Calculated properties

| Compound | Symmetry | System | Method | Remark | Defect formation enthalpy ΔHf [eV] |
|---|---|---|---|---|---|
| Gd2CuO4 | I4/mmm | neutral Gd vacancy, Gd-rich | r2SCAN | - | 12.73 |
| Nb4VS8 | P6_3/mmc | neutral sulfur vacancy, site 4f at 1/3 2/3 0.12, S-rich | r2SCAN | - | 3.45 |
| ZrS3 | Cmcm | neutral sulfur vacancy, site 8g at 0.2 0.91 0.25, S-rich | r2SCAN+rVV10 | - | 0.61 |
| Al2CTe | I-42d | neutral aluminum vacancy, Al-rich | r2SCAN | - | 4.26 |
| Sc2VIr5B2 | P4/mbm | neutral B vacancy, B-rich | r2SCAN | - | 0.43 |
| C-type VP3O9 | - | neutral vanadium vacancy, site 4a at 0 0.08 0, V-rich | r2SCAN+U | - | 9.81 |
| SmMoO4Cl | C2/m | neutral molybdenum vacancy, Mo-rich | r2SCAN | - | 11.73 |
| CaGa2O4 | Pna2_1 | neutral oxygen vacancy, site 4a at 0.03 0.48 0.61, O-rich | r2SCAN | - | 3.99 |
| Fe3C-type Pt3Si | - | neutral silicon vacancy, Si-rich | r2SCAN | - | 2.45 |
| CsCl-type RhZn | - | neutral zinc vacancy, Zn-rich | r2SCAN | ends as Rh on Zn's site beside a vacancy of Rh | 2.61 |
| delafossite LaCuO2 | R-3m | neutral oxygen vacancy, O-rich | r2SCAN | - | 5.39 |
| MnGa3 | P4_2/mnm | neutral gallium vacancy, site 4c at 0 0.5 0, Ga-rich | r2SCAN | - | 1.21 |
| YBO2Se | Cmc2_1 | neutral yttrium vacancy, Y-rich | r2SCAN | - | 9.79 |
| fergusonite YNbO4 | C2/c | neutral oxygen vacancy, site 8f at 0.25 0.47 0.2, O-rich | r2SCAN | - | 6.11 |
| Pt2Al3 | P-3m1 | neutral aluminum vacancy, site 1a at 0 0 0, Al-rich | r2SCAN | - | 2.45 |
| In2AlN3 | Cmc2_1 | neutral indium vacancy, In-rich | r2SCAN | - | 6.26 |